{"formula": "pristine (0001) facet of Co", "case": "ordered monolayer of the carboxylic acid C9H18O2 (R-COOH → RCOO* + ½ H2, R = octyl), 3.81 × 10¹⁴ molecules/cm², 1 per cell", "xc": "BEEF-vdW on rev-vdW-DF2 geometries", "remark": "not checked against measurements", "energy change per molecule on reaction of the gas with the uncoated surface (negative if energy is released) [eV]": -1.29, "bare-substrate work function [eV]": 5.14}
{"formula": "pristine (110) facet of Mo", "case": "ordered monolayer of the thiol C4H10S (R-SH → RS* + ½ H2, R = butyl), 4.09 × 10¹⁴ molecules/cm², 2 per cell", "xc": "BEEF-vdW on rev-vdW-DF2 geometries", "remark": "not checked against measurements", "energy change per molecule on reaction of the gas with the uncoated surface (negative if energy is released) [eV]": -2.39, "bare-substrate work function [eV]": 4.80}
{"formula": "bare α-Al2O3(0001)", "case": "ordered monolayer of the thiol C6H5F9S (R-SH → RS* + H*, R = 1H,1H,2H,2H-perfluorohexyl, H* on a surface anion), 3.41 molecules per nm², 2 per cell", "xc": "r2SCAN+rVV10 on rev-vdW-DF2 geometries", "remark": "not checked against measurements", "energy change per molecule on reaction of the gas with the uncoated surface (negative if energy is released) [eV]": -2.21}
{"formula": "pristine (100) facet of Cu", "case": "ordered monolayer of the thiol C6H6S (R-SH → RS* + ½ H2, R = phenyl), 5.26 × 10¹⁴ molecules/cm², 2 per cell", "xc": "rev-vdW-DF2", "remark": "not checked against measurements; without the metal adatoms that real thiolates bind", "energy change per molecule on reaction of the gas with the uncoated surface (negative if energy is released) [eV]": -1.69, "energy change per unit area on reaction of the gas with the uncoated surface (negative if energy is released) [eV/nm²]": -8.9}
{"formula": "clean (1̄11) surface of monoclinic HfO₂", "case": "ordered monolayer of the carboxylic acid C13H10O2 (R-COOH → RCOO* + H*, R = biphenyl-4-yl, H* on a surface anion), 2.29 × 10¹⁴ molecules/cm², 1 per cell", "xc": "BEEF-vdW on rev-vdW-DF2 geometries", "remark": "not checked against measurements", "energy change per molecule on reaction of the gas with the uncoated surface (negative if energy is released) [eV]": -2.60}
{"formula": "hydroxylated α-quartz SiO₂(0001) (9.7 geminal silanols/nm²)", "case": "ordered monolayer of the aminosilane C12H29NSi (O-H* + R-SiMe2(NMe2) → O-SiMe2R* + HNMe2, R = octyl), 2.44 × 10¹⁴ molecules/cm², 2 per cell", "xc": "optB88-vdW on rev-vdW-DF2 geometries", "remark": "not checked against measurements", "energy change per molecule on reaction of the gas with the uncoated surface (negative if energy is released) [eV]": -1.36}
{"formula": "bare (101)-oriented anatase TiO₂ substrate", "case": "ordered monolayer of the sulfonic acid C6H6O3S (R-SO3H → RSO3* + H*, R = phenyl, H* on a surface anion), 2.58 × 10¹⁴ molecules/cm², 1 per cell", "xc": "BEEF-vdW on rev-vdW-DF2 geometries", "remark": "not checked against measurements", "energy change per molecule on reaction of the gas with the uncoated surface (negative if energy is released) [eV]": -1.51}
{"formula": "clean (001) surface of monoclinic WO₃", "case": "ordered monolayer of the thiol C12H26S (R-SH → RS* + H*, R = dodecyl, H* on a surface anion), 1.84 × 10¹⁴ molecules/cm², 1 per cell", "xc": "rev-vdW-DF2", "remark": "not checked against measurements; protons moved, so the layer isn't quite the equation's product", "energy change per molecule on reaction of the gas with the uncoated surface (negative if energy is released) [eV]": -1.75, "energy change per unit area on reaction of the gas with the uncoated surface (negative if energy is released) [eV/nm²]": -3.2}
{"formula": "pristine (0001) facet of Ru", "case": "ordered monolayer of the thiol C12H10S (R-SH → RS* + ½ H2, R = biphenyl-4-yl), 4.54 × 10¹⁴ molecules/cm², 2 per cell", "xc": "optB88-vdW on rev-vdW-DF2 geometries", "remark": "not checked against measurements", "energy change per molecule on reaction of the gas with the uncoated surface (negative if energy is released) [eV]": -2.83}
{"formula": "pristine (110) facet of W", "case": "ordered monolayer of the phosphonic acid C12H24F3O3P (R-PO(OH)2 → RPO3H* + ½ H2, R = 12,12,12-trifluorododecyl), 3.54 × 10¹⁴ molecules/cm², 1 per cell", "xc": "r2SCAN+rVV10 on rev-vdW-DF2 geometries", "remark": "not checked against measurements", "energy change per molecule on reaction of the gas with the uncoated surface (negative if energy is released) [eV]": -3.83, "bare-substrate work function [eV]": 5.02}
{"formula": "adsorbate-free TiN(100)", "case": "ordered monolayer of the phosphonic acid C12H11O3P (R-PO(OH)2 → RPO3H* + ½ H2, R = biphenyl-4-yl), 3.74 × 10¹⁴ molecules/cm², 1 per cell", "xc": "BEEF-vdW on rev-vdW-DF2 geometries", "remark": "not checked against measurements", "energy change per molecule on reaction of the gas with the uncoated surface (negative if energy is released) [eV]": -3.18, "bare-substrate work function [eV]": 3.15}
{"formula": "adsorbate-free Cu₂O(111)", "case": "ordered monolayer of the phosphonic acid C6H7O3P (R-PO(OH)2 → RPO3H* + H*, R = phenyl, H* on a surface anion), 4.84 × 10¹⁴ molecules/cm², 3 per cell", "xc": "r2SCAN+rVV10 on rev-vdW-DF2 geometries", "remark": "not checked against measurements; a non-stoichiometric surface may be more stable; not every molecule is bonded to the surface; protons moved, so the layer isn't quite the equation's product; includes a rearrangement of the surface", "energy change per molecule on reaction of the gas with the uncoated surface (negative if energy is released) [eV]": -2.43}